Calculated properties

unsupported (110) nanosheet comprising 8 cationic layers of m-HfO₂ (P21/c), 1 O adsorbed as peroxide per 38 Å² cell on each surface; one-shot HSE06 on r²SCAN+rVV10 orbitals and geometries (remark: not checked against measurements; the k-mesh can miss a band edge); average bulk-based EA of the two surfaces: 1.60 eV
vacuum-separated ZrO₂ (100) slab containing 5 cation planes and constructed from the cubic structure (space group Fm-3m), no adsorbates, symmetry imposed; r²SCAN+rVV10 (remark: not checked against measurements; keeps its phase only while its symmetry is held; the k-mesh can miss a band edge); average bulk-based EA of the two surfaces: 4.06 eV